CAM-B3LYP gives Cu2CdGeTe4 in I-42m (+4.5% shear strain between [110] and [001]) a computed bandgap energy of 2.78 eV.